Simulation summary

compound; system; functional; remark; Ga 2p core-level binding energy shift relative to the Ga average in the defect-free film [eV]
amorphous InGaZnO_x (In/Ga/Zn molar ratio 2/3/1); "Ga atom (neighbours O at 1.80, 1.81, 1.82 and 1.91 Å; nearest metal Ga at 2.81 Å; 2.28 Å from the defect) at an O vacancy (charge +2; the missing O was bonded to 1 In and 2 Ga; nearest metals Ga at 2.3 Å, Ga at 2.4 Å, In at 2.6 Å, Zn at 2.8 Å and Ga at 3.1 Å)"; r2SCAN ΔSCF; "not checked against measurements; a learned potential made the glass; includes a lasting rearrangement of the glass; without the cell's charged background, about 0.2 eV higher per unit of positive charge"; 0.00
amorphous In-Ga-O with In:Ga = 1:1; "Ga atom (with a share of the trapped electrons; neighbours O at 1.90, 1.93 and 1.93 Å; nearest metal Ga at 2.66 Å; 1.64 Å from the defect) at an O vacancy (charge 0; the missing O was bonded to 3 Ga; nearest metals Ga at 1.5 Å, Ga at 1.6 Å, Ga at 2.4 Å, In at 3.4 Å and Ga at 3.4 Å)"; LAK ΔSCF on r2SCAN geometries; "not checked against measurements; a learned potential made the glass"; -0.36